We ran r2SCAN+rVV10 on rev-vdW-DF2 geometries on an ordered monolayer of the thiol C12H26S (R-SH → RS* + ½ H2, R = dodecyl) on bare β-Mo2N(001) (5.54 molecules per nm², 1 per cell) (remark: not checked against measurements; r2SCAN+rVV10's magnetism here may be an artefact; the uncoated surface has a lower, rebuilt form) and found that its reaction energy per molecule relative to the uncoated surface and gas-phase molecules (negative = favorable) is -3.06 eV.
When an ordered monolayer of the carboxylic acid C12H22O2 (R-COOH → RCOO* + ½ H2, R = undec-10-enyl) on bare Ag(111) surface (molecular coverage 5.56 nm⁻², 2 per periodic cell) is calculated with optB88-vdW on rev-vdW-DF2 geometries (remark: not checked against measurements), the reaction energy per molecule relative to the uncoated surface and gas-phase molecules (negative = favorable) is -1.62 eV.
We ran BEEF-vdW on rev-vdW-DF2 geometries on an ordered monolayer of the phosphonic acid C8H19O3P (R-PO(OH)2 → RPO3* + H2, R = octyl) on bare Ta(110) surface (molecular coverage 3.72 nm⁻², 2 per periodic cell) (remark: not checked against measurements) and found that its reaction energy per molecule relative to the uncoated surface and gas-phase molecules (negative = favorable) is -4.14 eV and its surface work function prior to functionalisation is 5.01 eV.
When an ordered monolayer of the phosphonic acid C12H24F3O3P (R-PO(OH)2 → RPO3H* + ½ H2, R = 12,12,12-trifluorododecyl) on bare Co(0001) (3.81 molecules per nm², 1 per cell) is calculated with rev-vdW-DF2 (remark: not checked against measurements), the reaction energy per molecule relative to the uncoated surface and gas-phase molecules (negative = favorable) is -2.56 eV, the ΔE_rxn per unit area (vs uncoated surface + gas, negative if exothermic) is -9.8 eV/nm² and the surface work function prior to functionalisation is 5.22 eV.
We ran BEEF-vdW on rev-vdW-DF2 geometries on an ordered monolayer of the aminosilane C10H12F5NSi (O-H* + R-SiMe2(NMe2) → O-SiMe2R* + HNMe2, R = pentafluorophenyl) on OH-terminated 4H-SiC(0001), one OH per outermost Si atom (molecular coverage 2.04 nm⁻², 1 per periodic cell) (remark: not checked against measurements; on the hexagonally stacked one of this polytype's two terraces) and found that its reaction energy per molecule relative to the uncoated surface and gas-phase molecules (negative = favorable) is 0.09 eV.
When an ordered monolayer of the aminosilane C15H36N2Si (O-H* + R-SiMe2(NMe2) → O-SiMe2R* + HNMe2, R = 11-aminoundecyl) on (0001) plane of low quartz (α-SiO2) with a silanol number of 9.7 OH/nm² (all geminal) (molecular coverage 3.25 nm⁻², 2 per periodic cell) is calculated with BEEF-vdW on rev-vdW-DF2 geometries (remark: not checked against measurements), the reaction energy per molecule relative to the uncoated surface and gas-phase molecules (negative = favorable) is -0.50 eV.
We ran r2SCAN+rVV10 on rev-vdW-DF2 geometries on an ordered monolayer of the thiol C4H10S (R-SH → RS* + H*, R = butyl, H* on a surface anion) on bare tetragonal SrTiO3(001), TiO2-ended (molecular coverage 3.3 nm⁻², 1 per periodic cell) (remark: not checked against measurements) and found that its reaction energy per molecule relative to the uncoated surface and gas-phase molecules (negative = favorable) is -1.47 eV.
When an ordered monolayer of the carboxylic acid C12H25NO2 (R-COOH → RCOO* + ½ H2, R = 11-aminoundecyl) on pristine (110) face of RuAl (molecular coverage 5.32 nm⁻², 2 per periodic cell) is calculated with optB88-vdW on rev-vdW-DF2 geometries (remark: not checked against measurements; r2SCAN+rVV10's magnetism here may be an artefact), the reaction energy per molecule relative to the uncoated surface and gas-phase molecules (negative = favorable) is -2.89 eV.
We ran rev-vdW-DF2 on an ordered monolayer of the thiol C18H38S (R-SH → RS* + H*, R = octadecyl, H* on a surface anion) on bare La2O3(0001) in its hexagonal polymorph (molecular coverage 3.74 nm⁻², 2 per periodic cell) (remark: not checked against measurements; includes a rearrangement of the surface) and found that its reaction energy per molecule relative to the uncoated surface and gas-phase molecules (negative = favorable) is -2.74 eV and its ΔE_rxn per unit area (vs uncoated surface + gas, negative if exothermic) is -10.3 eV/nm².
When an ordered monolayer of the phosphonic acid C6H6F9O3P (R-PO(OH)2 → RPO3H* + H*, R = 1H,1H,2H,2H-perfluorohexyl, H* on a surface anion) on bare monoclinic ZrO2(-111) (3.38 molecules per nm², 3 per cell) is calculated with BEEF-vdW on rev-vdW-DF2 geometries (remark: not checked against measurements), the reaction energy per molecule relative to the uncoated surface and gas-phase molecules (negative = favorable) is -2.95 eV.
When an ordered monolayer of the carboxylic acid C7H6O2 (R-COOH → RCOO* + ½ H2, R = phenyl) on bare Au(111) surface (molecular coverage 3.43 nm⁻², 1 per periodic cell) is calculated with rev-vdW-DF2 (remark: not checked against measurements; without the herringbone reconstruction), the reaction energy per molecule relative to the uncoated surface and gas-phase molecules (negative = favorable) is 0.09 eV, the ΔE_rxn per unit area (vs uncoated surface + gas, negative if exothermic) is 0.3 eV/nm² and the surface work function prior to functionalisation is 5.47 eV.
We ran rev-vdW-DF2 on an ordered monolayer of the phosphonic acid C10H6F17O3P (R-PO(OH)2 → RPO3H* + ½ H2, R = 1H,1H,2H,2H-perfluorodecyl) on bare Ni(111) surface (molecular coverage 2.75 nm⁻², 1 per periodic cell) (remark: not checked against measurements) and found that its reaction energy per molecule relative to the uncoated surface and gas-phase molecules (negative = favorable) is -1.81 eV, its ΔE_rxn per unit area (vs uncoated surface + gas, negative if exothermic) is -5.0 eV/nm² and its surface work function prior to functionalisation is 5.36 eV.
When an ordered monolayer of the carboxylic acid C7H6O2 (R-COOH → RCOO* + ½ H2, R = phenyl) on bare Cu(110) (3.72 molecules per nm², 1 per cell) is calculated with rev-vdW-DF2 (remark: not checked against measurements; a thicker slab binds a little more weakly), the reaction energy per molecule relative to the uncoated surface and gas-phase molecules (negative = favorable) is -1.42 eV and the ΔE_rxn per unit area (vs uncoated surface + gas, negative if exothermic) is -5.3 eV/nm².
We ran optB88-vdW on rev-vdW-DF2 geometries on an ordered monolayer of the amine C12H27N (R-NH2 → RNH2*, R = dodecyl) on bare Ir(111) surface (molecular coverage 3.93 nm⁻², 1 per periodic cell) (remark: not checked against measurements; a thicker slab probably binds a little more strongly) and found that its reaction energy per molecule relative to the uncoated surface and gas-phase molecules (negative = favorable) is -2.52 eV.
When an ordered monolayer of the thiol C11H22S (R-SH → RS* + ½ H2, R = undec-10-enyl) on bare Rh(111) surface (molecular coverage 4.6 nm⁻², 2 per periodic cell) is calculated with r2SCAN+rVV10 on rev-vdW-DF2 geometries (remark: not checked against measurements), the reaction energy per molecule relative to the uncoated surface and gas-phase molecules (negative = favorable) is -2.99 eV and the surface work function prior to functionalisation is 5.25 eV.
When an ordered monolayer of the sulfonic acid C8H18O3S (R-SO3H → RSO3* + H*, R = octyl, H* on a surface anion) on bare ZnO(10-10) in the wurtzite structure (molecular coverage 2.39 nm⁻², 2 per periodic cell) is calculated with optB88-vdW on rev-vdW-DF2 geometries (remark: not checked against measurements), the reaction energy per molecule relative to the uncoated surface and gas-phase molecules (negative = favorable) is -3.61 eV.